Mo4WNb(100) surface [Cmm2], 6.3 Å film by rev-vdW-DF2 -> work function 4.2 eV
Al6MoNb(010) surface [C2/m], 7.7 Å film by HSE06 -> work function 4.4 eV
Rb2Pd3S4 [Fddd], (010) surface, 10.7 Å film by r2SCAN+rVV10 -> work function 4.3 eV
In2Pd7Ba3(100) surface [C2/m], 4.7 Å film by HSE06 -> work function 2.9 eV
Zr4NS(100) surface [I4_1md], 7.9 Å film by GGA-PBEsol -> work function 3.3 eV
CoHfGe(100) surface [Pnma], 12.8 Å film by GGA-PBEsol -> work function 4.8 eV
AlSr(11-20) surface [R-3m], 6.7 Å film by r²SCAN -> work function 3.1 eV
Zn2ZrMg(110) surface [Fm-3m], 11.5 Å film by GAM -> work function 4.2 eV